Simulation summary

zinc-blende GaAs (F-43m), Ta on Ga's site, charge +1, spin 1/2, about D2d symmetry, nucleus: As with 4 Ga at 2.45 to 2.46 Å, 4.7 Å from the atom with the most spin, mean of 8 alike by DD-PBE0 on HSE06 geometries → ⁷⁵As NQCC 6.42 MHz, Voronoi spin population of the atom 0.002 electrons